r²SCAN+rVV10 predicts that Ag3 F7 Ti1 [R3m] has a volume per atom of 12.9 Å³ per atom.

r2SCAN gives Al1 Cu2 Ga1 Se4 [I-4] a volume per atom of 21.7 Å³ per atom.